compound  space group  case  method  remark  result
molybdenum (Mo)  Im-3m  diffusion of interstitial Cl  RPBE + harmonic transition-state theory on rescaled r²SCAN geometries and vibrations  not checked against measurements; most of the impurity would be trapped at vacancies, so a measured diffusivity would be lower  log₁₀[D(100 °C)/(m² s⁻¹)] -8.8; log₁₀[D(400 °C)/(m² s⁻¹)] -8.1; log₁₀[D(800 °C)/(m² s⁻¹)] -7.7; effective activation energy of diffusivity, −k<sub>B</sub> d(ln D)/d(1/T), at 400 °C 0.12 eV; base-10 logarithm of the Arrhenius prefactor for diffusion in m²/s at 400 °C -7.1
O vacancy near the SiO<sub>2</sub>/strained-Si<sub>0.75</sub>Ge<sub>0.25</sub>(001) interface, strain set by Si  -  0.9 Å into the Si0.75Ge0.25 from interface 1, total charge +1, reaction: Si-H-Si → Si-Si + H on a nearby anion  r²SCAN + harmonic transition-state theory  one path at one site in one model; only H's modes are counted; no tunnelling; not checked against measurements  deuterium kinetic isotope effect (k<sub>H</sub>/k<sub>D</sub>) on the forward rate constant at 125 °C 1.7; deuterium kinetic isotope effect (k<sub>H</sub>/k<sub>D</sub>) on the forward rate constant at 400 °C 1.5; factor by which the reverse reaction is faster with hydrogen than with deuterium at 125 °C 5.5; factor by which the reverse reaction is faster with hydrogen than with deuterium at 400 °C 2.8
copper dialuminide (CuAl<sub>2</sub>)  I4/mcm  (211) facet, outer planes as cut: Cu/Al/Al/Al at depths of 0.0/0.2/0.5/0.7 Å, axes: 6.0 × 6.0 × 4.9 Å  RPBE//rev-vdW-DF2  not checked against measurements  work function 4.05 eV
the product complex of the gas-phase ligand exchange NbBr5 + Al(CH3)2Cl → NbBr4Cl + Al(CH3)2Br  -  singlet  ωB97M-V//ωB97X-D3(BJ)  not checked against measurements  H(298 K) − ΣH(free reactants, 298 K) -87.2 kJ/mol